MACE-MPA-0 (machine-learned potential) predicts that lead metastannate (R-3) (remark: doubtful: it relaxed to a cell whose proportions differ from the given one's by over 8%) has a C44 of 2.26 GPa, a ν (Hill average) of 0.313, a longitudinal sound speed in the polycrystalline material of 2.687 km s⁻¹, a speed of sound (shear waves, polycrystal) of 1.403 km s⁻¹ and a θ_D^el of 174.0 K. PET-OMat-S (machine-learned potential) predicts that Mn2Ag3Al (P4mm) has a bulk modulus K of 91 GPa. MS2 predicts that Y2AsBi (P4/mmm) has a density of states N(E) averaged over approximately E_F ± 0.2 eV of 0.105 states/eV per atom. r2SCAN-L gives CrWB8 (Pmn21) a calculated energy gap of 0.00 eV. WC gives Ti4NiRh (P4/mmm) (under biaxial strain of -1% in the (001) plane) (remark: doubtful: the average over energy may be far from the value at the Fermi level itself, and can even change the other way) a density of states N(E) averaged over approximately E_F ± 0.2 eV of 0.703 states/eV per atom. HSE06+D3 gives W2MoSe6 (P-6m2) (-1.5% biaxial strain in the (0001) plane) an average electron effective mass of 0.49 m₀. HSEsol predicts that a two-dimensional crystal of ordered SnSe0.75Te0.25 has a calculated lowest direct band-gap energy E_dir of 0.922 eV and a harmonic average of the effective mass of holes over crystal directions of 0.079 m₀. DFT (r2SCAN) predicts that In3N2As (I-4m2) has a frequency of the lowest Γ-point optical mode (negative values denote imaginary frequencies) of 63.18 cm⁻¹. hybrid DFT (HSE06) gives Mg2Pb3S3Se2 (Imm2) (at 2 GPa) a lattice parameter along the a axis of 3.979 Å, a b-axis length of 5.788 Å, a c lattice constant of 20.41 Å, a ρ of 6.532 g/cm³, an average nearest-neighbor distance ⟨d_NN⟩ of 2.731 Å and a shortest bond length from Se to its first coordination sphere of 2.835 Å. DFT (r2SCAN) gives BaZrPd2Sb2 (P-3m1) (under biaxial strain of -1.5% in the (0001) plane) a lattice parameter along the a axis of 4.512 Å, a c lattice constant of 8.358 Å, a ρ of 7.717 g/cm³, an average nearest-neighbor distance ⟨d_NN⟩ of 2.852 Å, a shortest bond length from Sb to its first coordination sphere of 2.689 Å and a longest Sb–neighbour distance in the first coordination sphere of 3.494 Å. DFT (r2SCAN) predicts that ZrTiNi2Ge4 (P4mm) has an atomic volume of 15.3 A^3/atom. DFT (r2SCAN) predicts that PbSiGe2 (Pmm2) has a longest Si–neighbour distance in the first coordination sphere of 2.648 Å.